DFT results

Crystal & Symmetry & System & Functional & Remark & Electron effective mass m* [m_0] & expt. \\
\hline
K$_{3}$Cu$_{3}$As$_{2}$ & R$\bar{3}$m, No. 166 & +1.5% (0001) biaxial strain & GGA-PBE & - & 0.44 & - \\
InAlN2 & P3m1 & +1% biaxial strain in the (0001) plane & LAK & - & 0.19 & - \\
Y$_{4}$InN$_{5}$ & R$\bar{3}$m, No. 166 & - & GGA-PBEsol & - & 0.30 & - \\
Zr2TiGeO8 & Cm & +2% biaxial strain in the (100) plane & TPSS & - & 1.33 & - \\
HfSn$_{3}$S$_{2}$Se$_{6}$ & P3m1, No. 156 & - & GLLB-SC & - & 0.51 & - \\
TiSiO$_{4}$ & P321, No. 150 & - & GGA-PBEsol & - & 2.11 & - \\
Hf$_{2}$ZrO$_{6}$ & Immm, No. 71 & - & r²SCAN & - & 1.27 & - \\
cubic LaAlO3 & Pm-3m & +3% uniaxial strain along [110] & PBE+D3 & - & 0.54 & - \\
GaTiTaO$_{6}$ & P4$_{2}$nm, No. 102 & under 2.5 GPa pressure & GGA-PBE & - & 1.03 & - \\
K$_{2}$CuBiBr$_{6}$ & Fm$\bar{3}$m, No. 225 & under 1 GPa pressure & GLLB-SC & - & 0.28 & - \\
YAl$_{7}$N$_{8}$ & Cmmm, No. 65 & - & GGA-PBEsol & doubtful & 0.40 & - \\
BVO4 & I-4 & at 6 GPa & r²SCAN & doubtful & 2.70 & - \\
ScInN$_{2}$ & P4/mmm, No. 123 & - & WC & - & 0.12 & - \\
Lu$_{2}$NbVO$_{8}$ & I$\bar{4}$, No. 82 & - & GGA-PBE & doubtful & 2.87 & - \\
TiSiC$_{2}$ & R3m, No. 160 & - & rSCAN & - & 0.72 & - \\
Sr$_{10}$As$_{5}$ClBr$_{4}$ & R$\bar{3}$m, No. 166 & - & GGA-PBEsol & doubtful & 0.41 & - \\
Si$_{2}$CO$_{6}$ & C2, No. 5 & [010] axis strained uniaxially by +2% & GGA-PBE & - & 0.54 & - \\
Sr3HfZr2O9 & Cmmm & - & r²SCAN & - & 0.51 & - \\
GeSiO$_{4}$ & Cc, No. 9 & fixed SnSiO$_{4}$ cell & GGA-PBEsol & - & 0.53 & - \\
Cs2FBr & Fm-3m & - & GGA-PBEsol & - & 0.35 & - \\
15R-ZnS & - & +6.75% shear, axes [11$\bar{2}$0] and [1$\bar{1}$00] & GGA-PBEsol & - & 0.17 & unstrained ZnS (phase not stated): electron mass = 0.28 m_e (at Γ) \\
MgCd5S6 & P31m & +3% uniaxial strain along [0001] & GLLB-SC & - & 0.20 & - \\
Ca$_{2}$PF & P$\bar{3}$m1, No. 164 & - & r²SCAN & - & 0.28 & - \\
WMo$_{3}$S$_{8}$ & Pmm2, No. 25 & - & LDA & doubtful & 0.73 & - \\